Calculated properties

[PBEsol] AgBiTe2 (I-42d, tetragonal): lowest zone-center optical phonon frequency (negative if imaginary) = 19.13 1/cm